{"compound": "scandium tantalate", "space_group": "P2/m, monoclinic", "system": "two-dimensional (2D) nanosheet, 2 monolayers", "method": "r²SCAN+D3(BJ)", "electron affinity χ [eV]": 4.32}
{"compound": "(100)-oriented YAgSSe surface", "space_group": "P2₁, monoclinic", "system": "12.5 Å thin film", "method": "DFT-r2SCAN", "ionization potential [eV]": 5.41}